Q: What does r2SCAN-L give for a neutral Pd interstitial in HfPtPd2Te8 [P3m1] (36-atom cell)?
A: The mean density of states in a window of roughly ±0.4 eV centred on E<sub>F</sub> is 0.429 states/eV per atom.

Q: What does BLYP give for the point defect Ta<sub>Ti</sub> in Ti<sub>2</sub>VMo<sub>2</sub> [R-3m, no. 166] (1 in 14)?
A: The mean density of states in a window of roughly ±0.4 eV centred on E<sub>F</sub> is 1.228 states/eV per atom.

Task: estimate the r²SCAN result for Ti substituting for Hf (site 1 of 3) in Hf5C4N [C2/m] (1 in 15).
Answer: mean density of states in a window of roughly ±0.4 eV centred on E<sub>F</sub> 0.150 states/eV per atom

Task: estimate the GGA-PBEsol result for the point defect Fe<sub>Si</sub> in Mn5Si3-type Zr<sub>5</sub>Si<sub>3</sub> (1 in 12).
Answer: mean density of states in a window of roughly ±0.4 eV centred on E<sub>F</sub> 0.662 states/eV per atom, spin polarisation of the electronic states near the Fermi level -1.07 %, total magnetization of the cell 1.025 Bohr magnetons and largest on-site spin moment 1.149 Bohr magnetons

Task: estimate the GGA-PBEsol result for the point defect Sc<sub>Cd</sub> in cadmium oxide [Fm-3m, no. 225] (1 in 16).
Answer: mean density of states in a window of roughly ±0.4 eV centred on E<sub>F</sub> 0.041 states/eV per atom

Task: estimate the GGA-PBEsol result for the point defect Al<sub>Ti</sub><sup>×</sup> (site 1 of 2) in Ti<sub>4</sub>AlAsN<sub>2</sub> [P-6m2, no. 187] (32-atom cell).
Answer: mean density of states in a window of roughly ±0.4 eV centred on E<sub>F</sub> 0.452 states/eV per atom

Task: estimate the HISS result for the point defect Bi<sub>Zr</sub> in ZrWMo<sub>2</sub>S<sub>8</sub> [P3m1, no. 156] (1 in 4).
Answer: mean density of states in a window of roughly ±0.4 eV centred on E<sub>F</sub> 0.097 states/eV per atom

Q: What does DFT-LDA give for the point defect Li<sub>Nb</sub> in niobium monoxide [Pm-3m, no. 221] (8.33% Li)?
A: The mean density of states in a window of roughly ±0.4 eV centred on E<sub>F</sub> is 0.367 states/eV per atom.

Task: estimate the mBEEF result for Nb2V2C3 [R3m].
Answer: mean density of states in a window of roughly ±0.4 eV centred on E<sub>F</sub> 0.561 states/eV per atom

Task: estimate the HSE result for Pd2Cu7Al2Sn [Imm2].
Answer: mean density of states in a window of roughly ±0.4 eV centred on E<sub>F</sub> 0.259 states/eV per atom

Task: estimate the GGA-PBEsol result for the point defect As<sub>S</sub> (next to 3 Sn) in ZrSn<sub>3</sub>S<sub>4</sub>Se<sub>4</sub> [C2/m, no. 12] (12.5% As).
Answer: mean density of states in a window of roughly ±0.4 eV centred on E<sub>F</sub> 0.280 states/eV per atom

Q: What does BEEF-vdW give for Fe<sub>2</sub>AgS<sub>3</sub> [Cmce, no. 64]?
A: The mean density of states in a window of roughly ±0.4 eV centred on E<sub>F</sub> is 0.806 states/eV per atom.